Simulation summary

γ-InSe (R3m) doped with Zn on 3.12% of the In sites (5.3×10²⁰ cm⁻³), bulk layered crystal, periodic array of neutral dopants, site beside 3 Se and 1 In (in its layer's lower half, along z), at the undoped r2SCAN+rVV10 lattice, site symmetry 3m, no spin-orbit coupling by r2SCAN on r2SCAN+rVV10 geometries (remark: the same calculation in HSE06 missed its lab check; another form is close in energy, and other methods may prefer it) => Burstein–Moss shift of the undoped host at the same hole concentration in the rigid-band approximation 0.611 eV, plasma effective mass of holes (undoped host, rigid bands, same carrier density) 0.548 m0, unscreened Drude plasma frequency of the pure host with equivalent rigid-band hole doping 1.16 eV
Ge (Fd-3m) substitutionally doped with 1.4×10²¹ cm⁻³ Zn (3.12 at.%), periodic array of neutral dopants, at the undoped r2SCAN lattice, no spin-orbit coupling, conduction band edge taken at L by TASK on r2SCAN geometries (remark: the same calculation in HSE06 missed its lab check) => Burstein–Moss shift of the undoped host at the same hole concentration in the rigid-band approximation 1.384 eV, plasma effective mass of holes (undoped host, rigid bands, same carrier density) 0.341 m0, unscreened Drude plasma frequency of the pure host with equivalent rigid-band hole doping 3.32 eV
P-doped ZnTe (F-43m, 6.25% of Te sites substituted, 1.1×10²¹ cm⁻³), periodic array of neutral dopants, at the undoped r2SCAN+rVV10 lattice, no spin-orbit coupling by DFT (r2SCAN) (remark: the same calculation in HSE06 missed its lab check) => Burstein–Moss shift of the undoped host at the same hole concentration in the rigid-band approximation 0.454 eV, plasma effective mass of holes (undoped host, rigid bands, same carrier density) 0.543 m0, unscreened Drude plasma frequency of the pure host with equivalent rigid-band hole doping 1.68 eV
cubic ZnS (F-43m) containing 1.6×10²¹ cm⁻³ substitutional Al on Zn sites (6.25% site fraction), periodic array of neutral dopants, at the undoped r2SCAN lattice, no spin-orbit coupling by TASK on r2SCAN geometries (remark: the same calculation in HSE06 missed its lab check; the sampled k-points may miss some valleys) => blue shift of the absorption edge of the undoped host at the same electron concentration in jellium 1.027 eV, optical effective mass of the undoped host with the same number of electrons added in a jellium background 0.485 m0, unscreened plasma energy Ep of the undoped host with an equal conduction-electron density on a uniform positive background 2.13 eV
Ga-site-doped GaSb (F-43m) with 2.7×10²⁰ Sn atoms per cm³ (1.56% of that sublattice), periodic array of neutral dopants, at the undoped r2SCAN+rVV10 lattice, no spin-orbit coupling by DFT (r2SCAN) (remark: the same calculation in HSE06 missed its lab check; the sampled k-points may miss some valleys) => blue shift of the absorption edge of the undoped host at the same electron concentration in jellium 0.454 eV, optical effective mass of the undoped host with the same number of electrons added in a jellium background 0.152 m0, unscreened plasma energy Ep of the undoped host with an equal conduction-electron density on a uniform positive background 1.58 eV
Sb-doped InGaZnO4 (R3m, 25% of Zn sites substituted, 3.1×10²¹ cm⁻³), crystal with Ga and Zn in separate layers, periodic array of neutral dopants, at the undoped r2SCAN lattice, site symmetry 1, no spin-orbit coupling by LAK on r2SCAN geometries (remark: the same calculation in HSE06 missed its lab check; the host is distorted throughout the cell; another form is close in energy, and other methods may prefer it) => ΔEBM (pristine host, rigid-band model, equal electron density) 1.960 eV, Drude effective mass of the dopant-free host with as many conduction electrons, modelled with rigid bands 0.646 m0, unscreened ħω_p (undoped host, rigid bands, same electron concentration) 2.56 eV
Br-doped ZnSe (F-43m, 6.25% of Se sites substituted, 1.4×10²¹ cm⁻³), periodic array of neutral dopants, at the undoped r2SCAN lattice, no spin-orbit coupling by TASK on r2SCAN geometries (remark: the same calculation in HSE06 missed its lab check) => ΔEBM (pristine host, rigid-band model, equal electron density) 1.339 eV, Drude effective mass of the dopant-free host with as many conduction electrons, modelled with rigid bands 0.431 m0, unscreened ħω_p (undoped host, rigid bands, same electron concentration) 2.10 eV
N-site-doped InN (P63mc, [S]/([S]+[N]) = 6.25%, N_S = 2.0×10²¹ cm⁻³), periodic array of neutral dopants, at the undoped r2SCAN lattice, no spin-orbit coupling by LAK on r2SCAN geometries (remark: the same calculation in HSE06 missed its lab check) => ΔEBM (pristine host, rigid-band model, equal electron density) 2.276 eV, Drude effective mass of the dopant-free host with as many conduction electrons, modelled with rigid bands 0.556 m0, unscreened ħω_p (undoped host, rigid bands, same electron concentration) 2.23 eV
In2O3 (cubic, Ia-3) with a substitutional Br content of 9.5×10²⁰/cm³ (2.08% of O lattice sites), periodic array of neutral dopants, at the undoped r2SCAN lattice, no spin-orbit coupling by LAK on r2SCAN geometries (remark: the same calculation in HSE06 missed its lab check) => ΔEBM (pristine host, rigid-band model, equal electron density) 1.184 eV, Drude effective mass of the dopant-free host with as many conduction electrons, modelled with rigid bands 0.392 m0, unscreened ħω_p (undoped host, rigid bands, same electron concentration) 1.83 eV
Sb-site-doped InSb (F-43m) with 2.3×10²⁰ Ge atoms per cm³ (1.56% of that sublattice), periodic array of neutral dopants, at the undoped r2SCAN+rVV10 lattice, no spin-orbit coupling by TASK on r2SCAN geometries (remark: the same calculation in HSE06 missed its lab check) => Burstein–Moss shift of the undoped host at the same hole concentration in the rigid-band approximation 0.271 eV, plasma effective mass of holes (undoped host, rigid bands, same carrier density) 0.352 m0, unscreened Drude plasma frequency of the pure host with equivalent rigid-band hole doping 0.939 eV
Zn-site-doped ZnTe (F-43m) with 5.6×10²⁰ Cu atoms per cm³ (3.12% of that sublattice), periodic array of neutral dopants, at the undoped r2SCAN+rVV10 lattice, no spin-orbit coupling by DFT (r2SCAN) (remark: the same calculation in HSE06 missed its lab check) => Burstein–Moss shift of the undoped host at the same hole concentration in the rigid-band approximation 0.290 eV, plasma effective mass of holes (undoped host, rigid bands, same carrier density) 0.522 m0, unscreened Drude plasma frequency of the pure host with equivalent rigid-band hole doping 1.21 eV
Cd-doped GaSb (F-43m, 6.25% of Ga sites substituted, 1.1×10²¹ cm⁻³), periodic array of neutral dopants, at the undoped r2SCAN+rVV10 lattice, no spin-orbit coupling by LAK on r2SCAN geometries (remark: the same calculation in HSE06 missed its lab check) => blue shift of the absorption edge 0.629 eV, hole optical mass 0.362 m0, unscreened free-carrier plasma energy 2.05 eV
sulfur-doped GaAlAs2 (P-4m2) containing 3.4×10²⁰ cm⁻³ of substitutional S_As (1.56% of that sublattice), ordered alloy, periodic array of neutral dopants, at the undoped r2SCAN lattice, no spin-orbit coupling by LAK on r2SCAN geometries (remark: the same calculation in HSE06 missed its lab check) => ΔEBM (pristine host, rigid-band model, equal electron density) 0.184 eV, Drude effective mass of the dopant-free host with as many conduction electrons, modelled with rigid bands 0.311 m0, unscreened ħω_p (undoped host, rigid bands, same electron concentration) 1.23 eV
ZnO (space group P6_3mc) doped with 5.9×10²⁰ cm⁻³ of Br replacing 1.39% of the O atoms, periodic array of neutral dopants, at the undoped r2SCAN lattice, no spin-orbit coupling by DFT (r2SCAN) (remark: the same calculation in HSE06 missed its lab check) => ΔEBM (pristine host, rigid-band model, equal electron density) 0.956 eV, Drude effective mass of the dopant-free host with as many conduction electrons, modelled with rigid bands 0.395 m0, unscreened ħω_p (undoped host, rigid bands, same electron concentration) 1.43 eV
Zn-site-doped InGaZnO4 (R3m, Hf/(Hf + Zn) = 4 at.%, N_Hf = 4.9×10²⁰ cm⁻³), crystal with Ga and Zn in separate layers, periodic array of neutral dopants, at the undoped r2SCAN lattice, no spin-orbit coupling by DFT (r2SCAN) (remark: the same calculation in HSE06 missed its lab check) => ΔEBM (pristine host, rigid-band model, equal electron density) 1.141 eV, Drude effective mass of the dopant-free host with as many conduction electrons, modelled with rigid bands 0.415 m0, unscreened ħω_p (undoped host, rigid bands, same electron concentration) 1.81 eV
Li-doped ZnTe (F-43m, 6.25% of Zn sites substituted, 1.1×10²¹ cm⁻³), periodic array of neutral dopants, at the undoped r2SCAN+rVV10 lattice, no spin-orbit coupling by TASK on r2SCAN geometries (remark: the same calculation in HSE06 missed its lab check) => blue shift of the absorption edge 0.531 eV, hole optical mass 0.574 m0, unscreened free-carrier plasma energy 1.63 eV
Sb-site-doped GaSb (F-43m) with 5.5×10²⁰ Te atoms per cm³ (3.12% of that sublattice), periodic array of neutral dopants, at the undoped r2SCAN+rVV10 lattice, no spin-orbit coupling by TASK on r2SCAN geometries (remark: the same calculation in HSE06 missed its lab check; the sampled k-points may miss some valleys) => blue shift of the absorption edge of the undoped host at the same electron concentration in jellium 0.597 eV, optical effective mass of the undoped host with the same number of electrons added in a jellium background 0.175 m0, unscreened plasma energy Ep of the undoped host with an equal conduction-electron density on a uniform positive background 2.08 eV
MgZnO2:Zr (Pmc2₁, No. 26) with Zr substituting for 3.12% of the Mg (6.6×10²⁰ cm⁻³), ordered alloy, periodic array of neutral dopants, at the undoped r2SCAN lattice, no spin-orbit coupling by DFT (r2SCAN) (remark: the same calculation in HSE06 missed its lab check) => ΔEBM (pristine host, rigid-band model, equal electron density) 1.109 eV, Drude effective mass of the dopant-free host with as many conduction electrons, modelled with rigid bands 0.506 m0, unscreened ħω_p (undoped host, rigid bands, same electron concentration) 1.90 eV
Cd-site-doped CdTe (F-43m) with 4.5×10²⁰ Cu atoms per cm³ (3.12% of that sublattice), periodic array of neutral dopants, at the undoped r2SCAN+rVV10 lattice, no spin-orbit coupling by TASK on r2SCAN geometries (remark: the same calculation in HSE06 missed its lab check) => blue shift of the absorption edge 0.029 eV
Ga-site-doped GaSb (F-43m) with 5.5×10²⁰ Ca atoms per cm³ (3.12% of that sublattice), periodic array of neutral dopants, at the undoped r2SCAN+rVV10 lattice, site symmetry 3m, no spin-orbit coupling by TASK on r2SCAN geometries (remark: the same calculation in HSE06 missed its lab check; another form is close in energy, and other methods may prefer it) => Burstein–Moss shift of the undoped host at the same hole concentration in the rigid-band approximation 0.504 eV, plasma effective mass of holes (undoped host, rigid bands, same carrier density) 0.306 m0, unscreened Drude plasma frequency of the pure host with equivalent rigid-band hole doping 1.57 eV
Be-doped GaSb (F-43m, 6.25% of Ga sites substituted, 1.1×10²¹ cm⁻³), periodic array of neutral dopants, at the undoped r2SCAN+rVV10 lattice, no spin-orbit coupling by HSE06 on r2SCAN geometries (remark: this method missed its lab check) => blue shift of the absorption edge 0.740 eV, hole optical mass 0.352 m0, unscreened free-carrier plasma energy 2.08 eV
InGaZnO4 (R3m) with P on 11.1% of the Ga sites (1.4×10²¹ cm⁻³), crystal with Ga and Zn in separate layers, periodic array of neutral dopants, at the undoped r2SCAN lattice, site symmetry m, no spin-orbit coupling by DFT (r2SCAN) (remark: the same calculation in HSE06 missed its lab check; another form is close in energy, and other methods may prefer it) => ΔEBM (pristine host, rigid-band model, equal electron density) 1.882 eV, Drude effective mass of the dopant-free host with as many conduction electrons, modelled with rigid bands 0.639 m0, unscreened ħω_p (undoped host, rigid bands, same electron concentration) 2.42 eV
P-4m2 phase of GaAlAs2 in which zinc substitutes for 12.5% of the gallium atoms (1.4×10²¹ dopants per cm³), ordered alloy, periodic array of neutral dopants, at the undoped r2SCAN lattice, no spin-orbit coupling by LAK on r2SCAN geometries (remark: the same calculation in HSE06 missed its lab check) => Burstein–Moss shift of the undoped host at the same hole concentration in the rigid-band approximation 0.330 eV, plasma effective mass of holes (undoped host, rigid bands, same carrier density) 0.526 m0, unscreened Drude plasma frequency of the pure host with equivalent rigid-band hole doping 1.89 eV